Computed values

[Ge(H₃SiO₄)₂(OH)₂] in aqueous solution (tetrahedral, singlet, ligand bound by 2 O, protonated at O ×6; ligand, in any protonation state: silicate) was studied in B3LYP-D4/C-PCM with no outer waters, where its length of the shortest bond between Ge and the ligand's O equals 1.765 Å, its longest bond length from Ge to the ligand's O equals 1.774 Å, its minimum germanium–oxygen bond length to an OH ligand equals 1.757 Å and its longest Ge–O(hydroxide) bond length equals 1.767 Å.